Computed values

- m-HfO$_{2}$($\bar{1}$11) surface with mixed hydroxylation, 2.3 bridging and 2.3 terminal OH per nm², reaction O-H* + Mn(iPr-amd)2 → O-Mn(iPr-amd)* + HiPr-amd (first ligand exchange; iPr-amd = N,N'-diisopropylacetamidinato), 1.31 nm² cell: r²SCAN+rVV10 (remark: crowded by its periodic images) q$_{B}$(reacting O, TS) -1.32 e, q$_{B}$(reacting H, TS) 0.57 e, q$_{B}$(reacting Mn, TS) 1.42 e
- β-Ga$_{2}$O$_{3}$(010) carrying OH groups at 5.8 per nm² terminal and 5.8 per nm² bridging, reaction O-H* + Sn(NMe2)4 → O-Sn(NMe2)3* + HNMe2 (first ligand exchange), 1.37 nm² cell: r²SCAN+rVV10 (remark: charges from the smooth valence density) net charge on the reacting O atom from Bader analysis of the transition state -1.30 e, net charge on the reacting H atom from Bader analysis of the transition state 0.56 e, net charge on the reacting Sn atom from Bader analysis of the transition state 2.13 e, net charge on the reacting N atom from Bader analysis of the transition state -1.25 e
- Ru(10-10) with 1.1 O per nm² on its terrace, etch step *RuO2 + *O → RuO3(g) (the Ru is an adatom, and takes O from the terrace), 0.92 nm² cell: r²SCAN+rVV10 (remark: its electronic state is in doubt; r2SCAN+rVV10's magnetism here may be an artefact; the saddle may be that of another motion) Bader atomic charge of the reacting oxygen atom in the transition-state structure -0.85 e